Simulation summary

| crystal | system | method | remark | log10 of the uptake rate on W(110) over that on SiO2 (150 °C) | log10 of the uptake rate on W(110) over that on SiO2 (250 °C) | log10 of the uptake rate on W(110) over that on SiO2 (350 °C) |
|---|---|---|---|---|---|---|
| clean W(110) compared with amorphous SiO2 with an OH density of 4.1 nm⁻² | initial uptake of tetrakis(ethylmethylamido)hafnium after the inhibitor butanal (100 Pa; a full layer wherever it stays), precursor supplied at 10 Pa | transition-state theory on rev-vdW-DF2//r²SCAN+rVV10 (no better than guessing on published processes) | this method missed its lab check on sticking probabilities; first steps on ideal surfaces, not a film's selectivity; one patch of a glass that a learned potential made; the slab has a lower form; this approach missed its lab check on selectivity; uptake on SiO2 may be too high; uptake on W(110) may be too high | -27.9 | -24.7 | -22.5 |